Calculated properties

Task: estimate the r2SCAN+U result for Cu<sub>15</sub>Mg<sub>8</sub>CoO<sub>32</sub> (C2/m).
Answer: incompressibility 86 GPa